Calculated properties

Q: What does r2SCAN+rVV10 give for the reaction Ru(dmpd)2 → C14H21Ru* + H* (by C-H scission; Ru(dmpd)2 = bis(2,4-dimethylpentadienyl)ruthenium) on clean (110) facet of W (1.13 nm² of surface per supercell) (remark: this method missed its lab check on barriers; crowded by its periodic images; the adsorbed molecule has a nearly broken bond)?
A: The activation barrier relative to the adsorbed state is 0.41 eV.

Task: estimate the rev-vdW-DF2//r2SCAN+rVV10 result for the reaction O-H* + GaMe3 → O-GaMe2* + CH4 (first ligand exchange) on amorphous SiO2 with a surface OH density of 4.1 nm⁻² (simulation box cross-sectional area: 1.45 nm2) (remark: r2SCAN+rVV10 missed its lab check on barriers; one patch of a glass that a learned potential made).
Answer: activation energy Ea measured from the adsorbed state 0.28 eV, energy of the transition state with respect to the infinitely separated reactants -0.38 eV, reverse activation barrier Ea,r with respect to the adsorbed products 1.32 eV and overall ΔE‡ including the desorption step (greatest rise from any state to any that follows it) 0.28 eV

Task: estimate the HSE06-D3(BJ)//r2SCAN+rVV10 result for the etch step (*Si)Si(OH)3 + H2O(g) → *SiH + Si(OH)4(g) (H2O breaking the last Si-Si back bond; once the site has reacted with 2 H2O) on Si(100)-(2×1), with one H on each dimer atom (1.18 nm² cell) (remark: r2SCAN+rVV10 missed its lab check on barriers; a higher saddle may lie on the way).
Answer: Ea from the adsorbed state 1.39 eV, ETS relative to the separated reactants 0.96 eV and reverse barrier height referenced to the adsorbed products 2.29 eV

Task: estimate the optB88-vdW//r2SCAN+rVV10 result for the reaction [C4H9O3P]H* + RuCp2 → [C4H9O3P]Ru(C5H5)* + CpH (RuCp2 = bis(cyclopentadienyl)ruthenium) at a full inhibitor layer of butylphosphonic acid (bound by BuPO3H2 → PC4H10O3* + ½ H2; 5.6 per nm²) on bare TiN(100) (1.78 nm² cell) (remark: not checked against measurements; from a constrained structure, not a true saddle; its electronic state is in doubt).
Answer: activation barrier relative to the adsorbed state 9.12 eV

Task: estimate the rev-vdW-DF2 on r2SCAN+rVV10 geometries result for the reaction Si-N + H2O → Si-OH + H-N of one molecule with one Si-N bond in amorphous SiBCN with 8 at.% H (Si28B24N54C8H10 model) (arithmetic mean across 3 typical bonds) (remark: barely checked against measurements; the glass is a bond-switching model; this glass's gap and easiest reactions may be those of defects; probably about 0.2 eV too low, to judge by coupled cluster on molecules; many such bonds gave no path; at some sites the attacked bond doesn't fully break; at some sites it includes the molecule's move from another atom, where it may react more easily).
Answer: activation barrier ΔE‡ referenced to the molecule's most stable precursor state at the bond 1.46 eV

Task: estimate the rev-vdW-DF2//r2SCAN+rVV10 result for the reaction Br* + H* → HBr(g) (recombinative desorption) at an atom of a step's edge and a top atom bonded to it (Si-Br and C-H) on otherwise H-passivated 4H-SiC(000-1) surface with bilayer-high steps (slab model with a 2.62 nm² lateral cell) (remark: r2SCAN+rVV10 missed its lab check on barriers; the saddle may be that of another motion).
Answer: activation energy 3.45 eV, Eb,rev referenced to the adsorbed products 0.09 eV and Ea,overall incl. desorption (largest energy increase from any state to a later one) 3.71 eV

Q: What does ωB97M-V//r2SCAN+rVV10 give for the reaction C5H9O2* + H2O → tBuCOOH + OH* at a full inhibitor layer of pivalic acid (bound by tBuCOOH + NH2* → C5H9O2* + NH3; 3.4 per nm²) on a-Si3N4 with 4.3 NH2/nm² and 4.3 NH/nm² (1.16 nm² of surface per supercell) (remark: r2SCAN+rVV10 missed its lab check on layers' densities and losses; a higher saddle may lie on the way; its edge-sharing tetrahedra may be unusually reactive; one patch of a glass that a learned potential made; the slab has a lower form)?
A: The activation barrier relative to the adsorbed state is 1.09 eV and the apparent activation energy relative to the separated reactants is 0.67 eV.

Q: What does rev-vdW-DF2//r2SCAN+rVV10 give for the etch step (*Ge)(*GeH)2GeF + HF(g) + HF(g) → (*Ge)(*GeH)GeF2 + *GeH2 + HF(g) (HF breaking the Ge-Ge chain bond, with a second HF as the proton's relay) on (110) surface of germanium with every outermost atom terminated by a single hydrogen atom (simulation box with 1.36 nm² in-plane area) (remark: r2SCAN+rVV10 missed its lab check on barriers)?
A: The Ea (from the adsorbed state) is 2.13 eV, the ETS (relative to separated reactants) is 1.29 eV and the reverse activation barrier with respect to the adsorbed final state is 1.12 eV.

Q: What does r2SCAN+rVV10 give for the reaction SiH2Cl2(g) → SiHCl2* + H* (dissociative adsorption) at the two atoms of one dimer (bare Si and bare Si) on clean Si0.5Ge0.5(001)-(2×1) surface (slab model with a 2.46 nm² lateral cell) (remark: this method missed its lab check on barriers; one random arrangement of the alloy)?
A: The Ea from the adsorbed state is 0.18 eV, the TS energy vs. separated reactants is -0.22 eV, the reverse reaction barrier is 2.12 eV and the overall activation energy, largest rise from any state to a later one is 0.18 eV.

Q: What does r2SCAN+rVV10 give for the reaction HfCl4 → HfCl3* + Cl* on hydroxylated monoclinic HfO2(-111) surface with 2.3 terminal and 2.3 bridging OH groups per nm² (1.31 nm² of surface per supercell) (remark: this method missed its lab check on barriers; a higher saddle may lie on the way; other bonds change too)?
A: The activation barrier relative to the adsorbed state is 0.35 eV and the apparent activation energy relative to the separated reactants is -2.69 eV.

Q: What does RPBE//r2SCAN+rVV10 give for the etch step *Al + *OH + HCl(g) → *Al-Cl + H2O(g) (HCl turning OH into H2O; once the site has reacted with 1 HCl) on Al2O3(0001) (α phase, bare surface) (periodic surface cell, 1.37 nm² in area) (remark: not checked against measurements; a barrierless path may exist; the barrier may be largely the molecule's release from another site)?
A: The Ea from the adsorbed state is 0.48 eV, the ETS relative to the separated reactants is 0.04 eV, the reverse barrier height referenced to the adsorbed products is 0.85 eV and the Ea,overall (largest rise from any state to a later one, incl. desorption) is 0.64 eV.

Task: estimate the r2SCAN+rVV10 result for the reaction H2 → H* + H* (with one H going to the surface's O) on Mo(110) + (2×1)-O(3-fold hollow) at θ = 1/2 (1.12 nm² of surface per supercell) (remark: this method missed its lab check on barriers).
Answer: activation barrier relative to the adsorbed state 0.69 eV and apparent activation energy relative to the separated reactants 0.58 eV

Task: estimate the optB88-vdW//r2SCAN+rVV10 result for the reaction aniline → C6H6N* + H* (by C-H scission, on the surface's metal atoms) on (2×2) oxygen-covered Ru(0001) surface (¼ ML in threefold hcp sites) (1.01 nm² of surface per supercell) (remark: r2SCAN+rVV10 missed its lab check on barriers).
Answer: activation barrier relative to the adsorbed state 1.22 eV and apparent activation energy relative to the separated reactants -0.43 eV

Q: What does optB88-vdW//r2SCAN+rVV10 give for the reaction MoF6 → MoF5* + F* on clean (0001) facet of Co (0.84 nm² of surface per supercell) (remark: r2SCAN+rVV10 missed its lab check on barriers)?
A: The activation barrier relative to the adsorbed state is 0.72 eV and the apparent activation energy relative to the separated reactants is -0.71 eV.

Q: What does RPBE//r2SCAN+rVV10 give for the reaction MoF6 → MoF5* + F* on clean (100) facet of Cu (1.01 nm² of surface per supercell) (remark: r2SCAN+rVV10 missed its lab check on barriers)?
A: The activation barrier relative to the adsorbed state is 1.64 eV and the apparent activation energy relative to the separated reactants is 1.32 eV.